DFT results

crystal; symmetry; case; functional; remark; result
Ru2Al3; I4/mmm; Hf migration by the vacancy mechanism, starting from Hf on Ru's site and a vacancy of Ru, whose lowest pair has Hf moved to Al's site, rich limits set by the pure elements or spontaneous vacancies, ignoring other compounds; optB86b-vdW on r2SCAN geometries; "the same calculation in r2SCAN missed its lab check; an upper bound; diffusion in real samples may be far faster"; "activation energy of diffusion with equilibrium vacancies (Ru-rich) 5.14 eV; activation energy of diffusion with equilibrium vacancies (Al-rich) 3.46 eV"
hexagonal HfB2; #191; Mo diffusion by exchange with a vacancy, Hf-substitutional, in a pair with V_Hf, rich limits at Δμ_i = 0 or zero vacancy formation energy, whichever is reached first, without other compounds; optB86b-vdW on r2SCAN geometries; "the same calculation in r2SCAN missed its lab check; may not be converged with the cell's size; a lower path may be missing; diffusion in real samples may be far faster"; "activation energy of diffusion with equilibrium vacancies (Hf-rich) 10.81 eV; activation energy of diffusion with equilibrium vacancies (B-rich) 7.69 eV"
cubic HfN; #225; Rh diffusion by exchange with a vacancy, Hf-substitutional, in a pair with V_Hf, rich limits at Δμ_i = 0 or zero vacancy formation energy, whichever is reached first, without other compounds; RPBE on r2SCAN geometries; "the same calculation in r2SCAN missed its lab check; diffusion in real samples may be far faster"; "activation energy of diffusion with equilibrium vacancies (Hf-rich) 3.38 eV; activation energy of diffusion with equilibrium vacancies (N-rich) 2.61 eV"
trigonal Ni2Al3; #164; Cu diffusion by exchange with a vacancy, Al-substitutional, in a pair with V_Al, rich limits at Δμ_i = 0 or zero vacancy formation energy, whichever is reached first, without other compounds; r²SCAN; "this method missed its lab check; diffusion in real samples may be far faster"; "activation energy of diffusion with equilibrium vacancies (Ni-rich) 3.20 eV; activation energy of diffusion with equilibrium vacancies (Al-rich) 4.27 eV"
cubic RhAl; #221; Ga diffusion by exchange with a vacancy, Al-substitutional, in a pair with V_Al, rich limits at Δμ_i = 0 or zero vacancy formation energy, whichever is reached first, without other compounds; RPBE on r2SCAN geometries; "the same calculation in r2SCAN missed its lab check; diffusion in real samples may be far faster"; "activation energy of diffusion with equilibrium vacancies (Rh-rich) 1.84 eV; activation energy of diffusion with equilibrium vacancies (Al-rich) 3.43 eV"
OsAl; Pm-3m; Al migration by the vacancy mechanism, self-diffusion, rich limits set by the pure elements or spontaneous vacancies, ignoring other compounds; r²SCAN; "this method missed its lab check; diffusion in real samples may be far faster"; "activation energy of diffusion with equilibrium vacancies (Os-rich) 6.17 eV; activation energy of diffusion with equilibrium vacancies (Al-rich) 7.05 eV"
TiSi2; Cmcm; Au migration by the vacancy mechanism, on Si's site, paired with a vacancy of Si, axes a < c < b, rich limits set by the pure elements or spontaneous vacancies, ignoring other compounds; PBEsol on r2SCAN geometries; "the same calculation in r2SCAN missed its lab check; diffusion in real samples may be far faster"; "activation energy of diffusion with equilibrium vacancies (Ti-rich) 1.30 eV; activation energy of diffusion with equilibrium vacancies (Si-rich) 2.31 eV"
hexagonal Ti5Si3; #193; In diffusion by exchange with a vacancy, Ti-substitutional, in a pair with V_Ti, rich limits at Δμ_i = 0 or zero vacancy formation energy, whichever is reached first, without other compounds; PBEsol on r2SCAN geometries; "the same calculation in r2SCAN missed its lab check; an upper bound; diffusion in real samples may be far faster"; "activation energy of diffusion with equilibrium vacancies (Ti-rich) 5.41 eV; activation energy of diffusion with equilibrium vacancies (Si-rich) 4.07 eV"